Q: What does RPBE//rev-vdW-DF2 give for Al(C2H5)3Cl adsorbed on NiAl(110) exposing both Al and Ni atoms (remark: the same calculation in rev-vdW-DF2 missed its lab check)?
A: The formation energy ΔEf with respect to solid aluminum and gaseous CH4, HCl and H2 is 4.42 eV.

Task: estimate the HSE06 on r2SCAN geometries result for an In atom (bonded to 5 O; 3.73 Å from the defect) at interstitial H (charge -1; as a hydroxyl; nearest metals Zn at 2.5 Å, Zn at 2.6 Å, Ga at 2.7 Å, In at 2.8 Å and Ga at 3.0 Å) in amorphous In-Ga-Zn oxide (In:Ga:Zn = 2:1:1) (remark: such values missed their lab check, which had only other elements; a learned potential made the glass; the structure isn't a minimum in HSE06; metals trap two of the electrons, and in HSE06 such forms are almost never as stable as charge +1; includes a lasting rearrangement of the glass).
Answer: ¹¹⁵In quadrupolar coupling constant C_Q -260 MHz

Task: estimate the r2SCAN+SOC + Boltzmann transport with a constant mean free path result for LuAuSi (P-6m2, hexagonal) (r2SCAN structure) (remark: not checked against measurements).
Answer: three-axis-averaged transverse orbital Δρ/ρ(0) at Bℓ = 100 T nm (ℓ the mean free path) 1.4 %, three-axis-averaged transverse orbital Δρ/ρ(0) at Bℓ = 1000 T nm (ℓ the mean free path) 75 %, longitudinal Lorentz-force magnetoresistance Δρ/ρ0 (three-axis mean, B × mean free path = 100 T nm) 0.23 % and longitudinal Lorentz-force magnetoresistance Δρ/ρ0 (three-axis mean, B × mean free path = 1000 T nm) 5.0 %

Task: estimate the r2SCAN-D4//ωB97X-D3(BJ) result for the gas-phase dissociative ionization e⁻ + GeCl(NH2)3 → GeCl(NH2)2 + NH2⁺ + 2 e⁻ (remark: not checked against measurements).
Answer: thermochemical threshold at 0 K 14.50 eV

Task: estimate the PBEsol result for the band of the antisymmetric N-H stretch of NH2 bonded to Si (the lower in wavenumber of 2 such; one mode per cell) at the reacting site after the step N-H* + MoO2Cl2 → N-MoO2Cl* + HCl on Si(100)-(2×1) surface made up of H–Si–Si–NH2 dimers with all NH2 groups on one side of the row (1.2 nm² cell) (remark: the product may have lower forms).
Answer: d_avg of the bonds involved in the stretching mode 1.026 angstrom

Q: What does HSE06 give for substrate-free 1L 2H-WSe2 with one Ta adatom (remark: the same atoms are lower as another defect; such values missed their lab check)?
A: The (+/0) thermodynamic transition level above the valence band edge is 0.92 eV, the (+/0) thermodynamic transition level below the conduction band edge is 1.15 eV, the ε(+1/0) vs. vacuum is -4.55 eV, the (0/-) thermodynamic transition level above the valence band edge is 1.69 eV, the (0/-) thermodynamic transition level below the conduction band edge is 0.38 eV and the ε(0/-1) vs. vacuum is -3.78 eV.

Q: What does HSE06 on r2SCAN geometries give for an O atom (bonded to 4 Zn; 3.19 Å from the defect) at interstitial H (charge -1; as H on metal; nearest metals Zn at 1.7 Å, Zn at 1.7 Å, Zn at 2.6 Å, Zn at 2.6 Å and Zn at 2.7 Å) in amorphous ternary oxide containing indium and zinc in a mole ratio of 1 to 3 (remark: such values missed their lab check; a learned potential made the glass; usually not the lowest form at this charge)?
A: The oxygen-17 quadrupolar coupling C_Q is 1.83 MHz.

Task: estimate the r2SCAN on HSE06 geometries result for the (Zr(Si) + V(Si)) complex in quartz (silicon dioxide) (P3_221, trigonal) (charge -1, spin 1/2, about C1 symmetry, nucleus: Si with 4 O at 1.61 Å, 3.26 Å from the atom with the most spin) (remark: the isotropic part lacks core polarization).
Answer: ²⁹Si isotropic hyperfine coupling constant 0.49 MHz and axial spin-dipolar term b of the ²⁹Si A-tensor (A∥ = a_iso + 2b) -0.33 MHz

Q: What does ωB97M-V/SMD//B3LYP-D4 give for Si–N bond cleavage in Si(NH2)3-NHSi(CH3)3 (a cluster model of SiCN) by HF2⁻ in aqueous solution (3 further explicit waters, etchant at 1 mol/L, associative path) (remark: this method missed its lab check; the change with temperature is unreliable; probably overstates the barrier, as another protonated group would leave first; ωB97M-V's Si-N barriers are far below those from measured etch rates)?
A: The effective activation Gibbs energy at 80 °C (maximum rise above the lowest preceding minimum, reactants included) is 50.4 kJ/mol and the base-10 logarithm of the per-bond Eyring rate in s⁻¹ at 80 °C and an etchant concentration of 1 mol L⁻¹ is 5.4.

Task: estimate the RPBE at r2SCAN's lattice result for P on Si's site next to P on Si's site in β-Si3N4 (P63/m) (charge 0, Cs symmetry, local vibrational mode: the 3rd highest of 4, in a phonon gap) (remark: its lab check passed, but had no case like this).
Answer: mode frequency (harmonic) 810 cm-1

Q: What does r2SCAN ΔSCF on r2SCAN+rVV10 geometries give for a surface Hf atom (bonded to 6 O, and to N of the adsorbate; 3.2 Å below the adsorbate-free surface's top heavy atom) beside intact adsorbed BuNH2 on non-crystalline HfO2 carrying 6.7 OH per nm² of surface (coverage 0.84 per nm²) (remark: its lab check passed, but had no case like this; one small patch, and a learned potential made the glass; its calibration, in a metal, may not carry over; less sure for a transition metal in a compound)?
A: The hafnium 4f7/2 ionisation energy referred to the adsorbate-free surface's vacuum level after calibration against a single measured line is 20.73 eV.

Q: What does r2SCAN+rVV10//rev-vdW-DF2 give for SiH2N(C(CH3)(NCH3))(CH3)* → Me-amd* + SiH2* on the Ru(10-11) surface (Me-amd: N,N'-dimethylacetamidinate) (remark: not checked against measurements)?
A: The reaction energy for separately adsorbed reactants and products is -0.69 eV.

Task: estimate the r2SCAN+rVV10 result for HfO2:Al,Ta (6.25 and 6.25 cat%, respectively) in the monoclinic P21/c phase (stress-free, one quasi-random Hf28Al2Ta2O64 cell) (remark: not checked against measurements).
Answer: shortest edge length of the pseudo-cubic unit cell 5.068 angstrom, intermediate axis length of the pseudocubic unit cell 5.123 angstrom and longest pseudocubic lattice parameter 5.272 angstrom

Q: What does DD-PBE0 give for N on O's site in amorphous Ga-Zn oxide (Ga:Zn = 2:1) (at an O site originally bonded to Ga at 1.89 Å, Ga at 1.93 Å, Ga at 1.96 Å) (remark: a learned potential made the glass; not checked against measurements, and a related check on crystals missed; one site in one model; includes a lasting rearrangement of the glass)?
A: The ΔE_rxn of O vacancy filling (½N2 reference, charge 0 → -1, EF = EC, negative when favored) is -1.88 eV and the ΔE_rxn of O vacancy filling (½N2 reference, charge +2 → -1, EF = EC, negative when favored) is -2.60 eV.

Task: estimate the r2SCAN+rVV10//rev-vdW-DF2 result for V4P3 (Cmcm, orthorhombic) (remark: not checked against measurements).
Answer: heat of formation at 298 K from solid vanadium and black phosphorus, with harmonic phonons -0.949 eV atom⁻¹

Task: estimate the optB88-vdW//r2SCAN+rVV10 result for the reaction O-[C4H12NSi]* + Zr(NMe2)4 → O-Zr(NMe2)3* + [C4H12NSi]NMe2* (Zr(NMe2)4 = tetrakis(dimethylamido)zirconium) at a full inhibitor layer of bis(dimethylamino)dimethylsilane (bound by SiMe2(NMe2)2 + H* → SiC4H12N* + C2H7N; 2.3 per nm²), less one molecule per cell, on hydroxylated monoclinic ZrO2(-111) with 4.5 bridging OH nm⁻² (1.33 nm² cell) (remark: not checked against measurements; an unconfirmed saddle).
Answer: ETS relative to the separated reactants 1.80 eV and activation barrier relative to the adsorbed state 3.86 eV

Q: What does r2SCAN + dilute-defect thermodynamics give for Al8Mo3 (C2/m) (0.2 at.% excess Mo, cell with β = 101°) (remark: this method missed its lab check on diffusion in compounds; a lower path may exist; uses lower magnetic states in which it wasn't relaxed)?
A: The sum of effective vacancy formation and migration energies for Mo vacancy diffusion along b at 300 °C is 7.05 eV, the effective activation energy for diffusion along b via the Al antisite-vacancy pair at 300 °C (formation + migration) is 11.03 eV and the Q_eff for b-axis diffusion via divacancies at 300 °C, E_f + Em is 7.25 eV.

Task: estimate the LDA result for anatase TiO2 co-doped with 1 Gd and 1 Ta on Ti sites per 8 formula units (lowest arrangement found, stress-free, space group P1, the ideal anatase cell's axes a ≤ b) (remark: not checked against measurements; the cell is polar, so this may be a frozen ferroelectric's response; includes local shifts around the defects).
Answer: ionic polarization calculated from formal charges 5.8 μC/cm²

Q: What does rev-vdW-DF2 give for the TS geometry for migration of atomic nitrogen into Mo(110) (the most weakly bound atom of an adsorbed layer of 5.3 N atoms/nm² (3 per cell), with the others left on the surface, between its most stable site on the surface and that up to 2.15 Å deep)?
A: The maximum host-atom displacement induced by all N atoms in the cell is 0.72 angstrom and the lattice distortion energy of the host per cell, induced by all N atoms together is 2.39 eV.

Task: estimate the LAK on r2SCAN geometries result for an O atom (bonded to 2 In and 2 Zn; 3.07 Å from the defect) at interstitial H (charge +1; as a hydroxyl; nearest metals In at 2.5 Å, Zn at 2.6 Å, In at 2.8 Å, In at 2.8 Å and Zn at 2.8 Å) in amorphous In-Ga-Zn-O (In:Ga:Zn = 3:1:1) (remark: such values missed their lab check; a learned potential made the glass; includes a lasting rearrangement of the glass).
Answer: oxygen-17 quadrupolar coupling C_Q 3.08 MHz

Q: What does HISS + one-dimensional multiphonon theory with HSE06 coupling give for a Si(N) center in wurtzite gallium(III) nitride (net spin 0 μB at charge +5 and 1 μB at charge +4) (remark: it has rearranged away from the named sites; one charge is never the lowest (negative U); the same atoms are lower as another defect; an unsure charge correction; the carrier changes its orbital on the way; the repulsion is overstated; such values missed their lab check badly, and real capture can be far faster)?
A: The σp (direct multiphonon, 300 K, q = +4) is 1.2e-22 cm².

Q: What does r2SCAN+rVV10 give for wurtzite Al0.75Sc0.25N with Ca on 4.17% of the cation sites and Zr on 4.17% of the cation sites (stress-free, one quasi-random Al32Sc12Zr2Ca2N48 cell) (remark: not checked against measurements)?
A: The a-axis length is 3.273 angstrom and the unit-cell parameter c is 5.025 angstrom.

Task: estimate the rev-vdW-DF2 result for Co(CH2CHCH2)(CO)3 adsorbed on CoSi2(110) exposing both Co and Si atoms (remark: this method missed its lab check).
Answer: adsorption energy E_ads (negative = bound) -0.53 eV and formation energy ΔEf with respect to solid cobalt and gaseous CH4, H2O and H2 8.52 eV

Task: estimate the r2SCAN-D4/SMD//B3LYP-D4 result for the aqueous oxidation of the Si-Si bond of SiH2-SiH2 in the ring SiH2(SiH2)4 (a cluster model of amorphous silicon) by HO2⁻ (3 further explicit waters, etchant at 1 mol/L, multistep oxidation) (remark: this method missed its lab check).
Answer: ΔG of the reactant complex vs. separated reactants (25 °C) 16.7 kJ/mol, ΔG of TS1 for Si-O bond formation at 25 °C with respect to the separate reactants 26.5 kJ/mol, free energy of the adduct intermediate relative to the isolated reactants at 25 °C 13.0 kJ/mol, G(TS2) − G(separated reactants) for Si–O bond making, Si–Si and O–O bond breaking and H transfer at 25 °C 16.3 kJ/mol and Gibbs energy ΔG of the post-reactive complex relative to the reactants at infinite separation (25 °C) -489.0 kJ/mol